cubic PrH2: theory against experiment

Lattice constant a: calculated: DFT (r2SCAN) 5.557 Å; OFR2 5.51 Å; DFT (PBE) 5.556 Å; BEEF-vdW 5.575 Å; B3LYP 5.604 Å; DFT (PBEsol) 5.495 Å; PBE0 5.547 Å; DFT (LDA) 5.463 Å; hybrid DFT (HSE06) 5.547 Å; BLYP 5.629 Å; vdW-DF3-opt2 5.525 Å; revTPSS 5.532 Å; revPBE+D3 5.493 Å; HSEsol 5.506 Å | expt.: 5.516 Å (fluorite, 298 K); 5.515 Å (face-centred cubic)